r2SCAN run on Sr2Eu(PO4)2 [R-3m] finished: mn* parallel to the (001) plane = 0.44 m₀, electron mass parallel to the c-axis = 0.60 m₀
r²SCAN+U run on MgCr2O2(PO4)2 [P-1] finished: electron mass parallel to the c-axis = 1.1 m₀, effective electron mass at 20° to the a direction = 16 m₀
r²SCAN+rVV10 run on C12H20N2O5 [P-1] finished: electron effective mass in a direction tilted 14 degrees from the c axis = 1.7 m₀, effective electron mass at 16° to the a direction = 19 m₀
r²SCAN+rVV10 run on BaSI [C2/m] finished: electron effective mass along the b axis = 0.35 m₀, electron mass parallel to the c-axis = 1.0 m₀
r²SCAN+rVV10 run on Sr2MgAs2 [Ibam] finished: electron mass parallel to the c-axis = 0.34 m₀, electron effective mass along the b axis = 0.41 m₀, electron effective mass along [100] = 0.95 m₀
r2SCAN run on Ba2EuPuO6 [P21/c] finished: effective electron mass at 3° to the a direction = 15 m₀, electron effective mass along the b axis = 18 m₀
r²SCAN+rVV10 run on RuTlRbBr6 [P312] finished: mn* parallel to the (001) plane = 4.2 m₀, electron mass parallel to the c-axis = 1.6 m₀
r2SCAN run on K5NbC8N8 [I-4] finished: mn* parallel to the (001) plane = 10 m₀, electron mass parallel to the c-axis = 1.3 m₀